First-principles data

compound & system & method & remark & electron affinity χ [eV] \\
\hline
GaLiSSe & 2D sheet & GGA-PBEsol & doubtful & 5.21 \\
HgCaCl4 & 2D sheet & PBE+D3(BJ) & - & 5.01 \\
SnZrS4 & 2D sheet, +2.4% in-plane uniaxial strain perpendicular to the shortest lattice vector, other dimensions fixed & DFT-LDA & - & 6.58 \\
CrAsS4 & 2D sheet, +0.75% equibiaxial in-plane strain & SCAN & not the ground state & 5.61 \\
PbS & sheet & AM05 & - & 2.71 \\
ordered InTe0.5Se0.5 & 2D sheet, +2% equibiaxial in-plane strain & PBE+D3(BJ) & doubtful & 3.97 \\
InSbS3 & 2D sheet & GGA-PBE & - & 4.58 \\
PtS2 & 2D sheet & GGA-PBE & - & 4.63 \\